Simulation summary

third transition state in the aqueous cleavage of the Nb-O bond of NbO(OH)2-ONbO(OH)2 (a cluster model of Nb2O5) by H2O2 (keeping its O-O bond), 3 further explicit waters, etchant at 1 mol/L, a path on which the metal first binds the new group; at this point: Nb-O forms and H transfer / ωB97M-V/SMD//B3LYP-D4 / bond order (Wiberg) of the Nb–O linkage to the departing fragment: 0.17 / net atomic charge of the niobium centre from intrinsic atomic orbitals: 1.81 e / intrinsic atomic orbital (IAO) charge of the departing oxygen: -0.81 e